{"compound": "Ti-N cleavage by aqueous OH⁻ etchant on surface-oxidized Ti nitride (surface cluster model TiF3-NH2)", "system": "3 more waters included explicitly, 1 mol dm⁻³ etchant, proceeds by hydrolysis", "method": "ωB97M-V/SMD//B3LYP-D4", "remark": "this method missed its lab check; the metal has fewer neighbors than in many solids, so may react far more easily than its film; the metal may hold too few waters; ωB97M-V's barriers on metals are below measured ones", "ΔG‡ at 25 °C (maximum rise in G from the reactants or any prior minimum) [kJ/mol]": 29.1, "log10 of the pseudo-first-order Eyring rate constant per bond in s⁻¹ at 25 °C and 1 mol/L etchant": 7.7}
{"compound": "aqueous cleavage of the Sn-O bond of Sn(CH3)(OH)2-OSn(OH)2CH3 (a cluster model of a tin-oxo resist) by HF2⁻ with NH4⁺", "system": "microsolvated by 3 additional H2O, c(preassociated etchant) = 1 mol/L, entering ligand first adds to the metal center", "method": "ωB97M-V/SMD//B3LYP-D4", "remark": "this method missed its lab check; the metal has fewer neighbors than in many solids, so may react far more easily than its film; the metal may hold too few waters; ωB97M-V's barriers on metals are below measured ones; forms with a further bridge, which can be much lower, were left out", "ΔG‡ at 25 °C (maximum rise in G from the reactants or any prior minimum) [kJ/mol]": 31.7, "lg(k/s⁻¹) per bond from Eyring theory at 25 °C and c(preassociated etchant) = 1 mol/L": 7.2}
{"compound": "the aqueous oxidation of the Si-Si bond of SiHF2-SiH3 (a cluster model of silicon) by ClO⁻", "system": "3 further explicit waters, etchant at 1 mol/L, an alternative to the lowest path found, multistep oxidation", "method": "DLPNO-CCSD(T)/CBS//B3LYP-D4 plus ωB97M-V/SMD solvation", "remark": "this method missed its lab check; rough, as a constrained structure stands in for a saddle; only the oxidant's O transfer was searched, and its Cl transfer may be much faster", "ΔG‡ at 25 °C (maximum rise in G from the reactants or any prior minimum) [kJ/mol]": 47.2}
{"compound": "cleavage of the Si–Si bond in the Si cluster model Si(OH)3-SiH(SiH3)2 by aqueous OH⁻", "system": "with 3 extra explicit water molecules and 1 M etchant, via an associative route", "method": "r²SCAN-D4/SMD//B3LYP-D4", "remark": "this method missed its lab check", "ΔG‡ at 25 °C (maximum rise in G from the reactants or any prior minimum) [kJ/mol]": 55.2, "log10 of the pseudo-first-order Eyring rate constant per bond in s⁻¹ at 25 °C and 1 mol/L etchant": 3.1}